Calculated properties

* AlScSr2Se5 in Cmc21: r2SCAN+rVV10 and r2SCAN C11 109 GPa, C12 26.0 GPa, C13 31.4 GPa, C22 66.5 GPa, C23 36.3 GPa, C33 67.6 GPa
* CuBS2 in P21: r2SCAN C11 100 GPa, C12 55.4 GPa, C13 43.7 GPa, C22 86.9 GPa, C23 32.0 GPa, C33 161 GPa
* TiZr2Pb3O9 in Cm: r2SCAN C44 69.3 GPa, C55 67.9 GPa, C66 24.8 GPa, C15 1.5 GPa, C25 9.3 GPa, C35 20.0 GPa
* GaInZnSe2S2 in C2: r2SCAN C44 34.9 GPa, C55 15.6 GPa, C66 33.3 GPa, C15 -0.4 GPa, C25 0.1 GPa, C35 0.9 GPa